DFT results

Calculations on the copper-nitrogen pair (Cu_i–N_O) in m-hafnium(IV) oxide (in its lowest form at each charge) with DD-r²SCAN (remark: not checked against measurements) yield a trap level Et − Ev (+1/+2) of 1.95 eV, a dε(+2/+1)/dP, referenced to the VBM of 5 meV/GPa and a pressure coefficient of the energy separation from the (+2/+1) level up to the CBM of 3 meV/GPa.

Calculations on a carbon-for-arsenic substitution (CAs) in cubic boron monoarsenide in F-43m with r²SCAN with HSE06 band edges + a hydrogenic model with r²SCAN's band mass (remark: this method missed its lab check) yield a trap level Et − Ev (-1/0) of 0.07 eV and a trap depth Ec − Et (-1/0) of 1.76 eV.

With DD-RSH-CAM, we obtain for a boron-for-selenium substitution (BSe) in 2H-molybdenum(IV) selenide a trap level Et − Ev (-1/0) of 0.25 eV and a trap depth Ec − Et (-1/0) of 1.14 eV.

Calculations on interstitial F in hexagonal La2O3 in P-3m1 with DD-RSH-CAM (remark: a lower state may be missing; r2SCAN misplaces the host's 4f levels; a charge may not be stable; the host's gap may be too wide; the guest may have taken a host atom's site; this method missed its lab check) yield a trap level Et − Ev (+2/+3) of 1.10 eV, a trap depth Ec − Et (+2/+3) of 5.18 eV, a trap level Et − Ev (+1/+2) of 1.27 eV and a trap depth Ec − Et (+1/+2) of 5.01 eV.

With HSE06, we obtain for tungsten at an interstitial site (W_i) in α-gallium mononitride (net spin 2 μB at charge +2 and 1 μB at charge +1, in a metastable form at charge +1) a trap level Et − Ev (+1/+2) of 2.83 eV and a trap depth Ec − Et (+1/+2) of 0.38 eV.

With HSE06, we obtain for Te substitutional at the Se site of freestanding single-layer 1T-SnSe2 (remark: the defect holds the carrier little better than the perfect sheet does; such values missed their lab check) a trap level Et − Ev (0/+2) of 0.11 eV, a trap depth Ec − Et (0/+2) of 1.41 eV and a Fermi-level position of the +2/0 charge-state transition, with the vacuum level as zero of -6.47 eV.

With HSE06, we obtain for a gadolinium-for-zirconium substitution (GdZr) in hafnium zirconate in P21 (an ordered alloy) (remark: the host's gap may be too narrow; not checked against measurements; 4f levels left out) a trap level Et − Ev (-1/+1) of 0.80 eV and a trap depth Ec − Et (-1/+1) of 4.94 eV.

Calculations on the W adatom defect in free-standing monolayer WSe2 (2H phase) with r²SCAN+rVV10 (remark: the same atoms are lower as another defect; such values missed their lab check) yield a trap level Et − Ev (-1/0) of 1.40 eV, a trap depth Ec − Et (-1/0) of 0.31 eV, a Fermi-level position of the 0/-1 charge-state transition, with the vacuum level as zero of -3.95 eV, a trap level Et − Ev (-2/-1) of 2.11 eV, a trap depth Ec − Et (-2/-1) of -0.40 eV and a Fermi-level position of the -1/-2 charge-state transition, with the vacuum level as zero of -3.24 eV.

Calculations on a molybdenum-for-titanium substitution (MoTi) in cubic strontium titanium trioxide with r²SCAN with HSE06 band edges (remark: less sure for a partly filled d or f shell; a charge may not be stable; the host's gap is unsure) yield a trap level Et − Ev (-1/0) of 2.86 eV and a trap depth Ec − Et (-1/0) of 0.47 eV.

With HSE06 + a hydrogenic model with r²SCAN's band mass, we obtain for Sb on Ge's site in zinc-blende GeSi in F-43m (remark: this method missed its lab check) a trap level Et − Ev (0/+1) of 1.07 eV and a trap depth Ec − Et (0/+1) of 0.02 eV.

Calculations on a single Ga impurity in porous organosilicate glass (SiCOH) with methyl groups numbering two-thirds of the Si atoms (mean over cells' lowest sites) with r2SCAN (remark: not checked against measurements; the glass is a bond-switching model; inside a band) yield a trap level Et − Ev (+1/+2) of -0.45 eV.

Calculations on the silicon-tin pair (Si_i–Sn_Si) in diamond cubic elemental silicon (net spin 1 μB at charge +1 and 0 μB at charge 0, in a metastable form at charge +1) with HSE06 (remark: one charge is never the lowest (negative U); it has rearranged away from the named sites; the pair isn't bound at some charges) yield a trap level Et − Ev (0/+1) of 0.69 eV and a trap depth Ec − Et (0/+1) of 0.45 eV.